[r2SCAN] orthorhombic ScSn(010) surface (space group No. 63): r2SCAN E_ads(H2, molecular) = -0.25 eV
[r2SCAN] monoclinic CrO12Sc7(11-1) surface (space group No. 15): r2SCAN E_ads(H2, molecular) = -0.13 eV